compound; symmetry; system; functional; relative change in volume ΔV/V_0 [%]
alpha-Ga; -; at p = 5 GPa; PBEsol; -6.687
rhombohedral ZrNCl; No. 166; at p = 4.5 GPa; PBE+D3(BJ); -6.805
wurtzite SiC; -; at p = 3 GPa; PBEsol; -1.300
α-Mg3Sb2; -; at p = 2 GPa; PBEsol; -3.975
tetragonal ZrO2; -; at p = 7.5 GPa; PBEsol; -3.595
D022 Al3V; -; at p = 3 GPa; r²SCAN; -2.151
matlockite-type CaFCl; -; at p = 6 GPa; PBEsol; -7.833